First-principles data

crystal, system, method, remark, activation barrier (from the adsorbed state) [eV], transition-state energy (relative to the separated reactants) [eV]
OH-terminated amorphous SiO₂ (4.1 OH nm⁻²), "reaction Si(OH)(OtBu)3 → C12H27O4Si* + H* (by O-H scission, opening one of the surface's Si-O bonds; Si(OH)(OtBu)3 = tris(tert-butoxy)(hydroxy)silane), simulation cell cross-section 1.45 nm²", ωB97M-V//r2SCAN+rVV10, r2SCAN+rVV10 missed its lab check on barriers; one patch of a glass that a learned potential made; the slab has a lower form, 1.30, -0.26